First-principles data

[r²SCAN] CaZn2 (Imma): lowest plasmon energy ħω_pl = 11.38 eV, hyperbolic bandwidth = 0.00 eV
[r²SCAN with spin–orbit coupling] CsVP2O7 (P21/c): magnetocrystalline anisotropy constant = 0.068 MJ/m³, magneto-crystalline anisotropy energy E_MCA = 0.067 meV per magnetic atom
[r²SCAN] Mo6Ni3IrN2 (P21), 193Ir Mössbauer spectroscopy: Ir Mössbauer ΔE_Q = 0.24 mm/s, EFG V_zz (Ir) = 1.47 ×10²¹ V/m², asymmetry parameter of the electric field gradient at Ir = 0.68
[r²SCAN] SrPt2ZnGa (I-4m2): EFG V_zz (Pt) = -15.6 ×10²¹ V/m², asymmetry parameter of the electric field gradient at Pt = 0.38
[r²SCAN] Sr3Sm2UN6 (C2/m) (remark: 4f levels left out): SOC-corrected formation energy = -1.476 eV atom⁻¹
[r²SCAN] CsCrP2S7 (C2), at a temperature of 600 K: cubic anharmonicity of the forces at classical thermal amplitudes as a percentage of the harmonic term = 24, 4ph percentage of the scattering rate of heat-carrying modes = 32, percentage of lattice thermal conductivity from wave-like tunnelling = 43
[r²SCAN] CoRh2IrO8 (P2/m), 193Ir Mössbauer spectroscopy: Ir Mössbauer ΔE_Q = -3.66 mm/s, EFG V_zz (Ir) = -23.6 ×10²¹ V/m², asymmetry parameter of the electric field gradient at Ir = 0.12
[HSE06 with spin–orbit coupling] YPtGe2 (Immm): intrinsic Seebeck coefficient at 300 K with DOS scattering = -2 uV/K, intrinsic Seebeck coefficient at 600 K with DOS scattering = 7 uV/K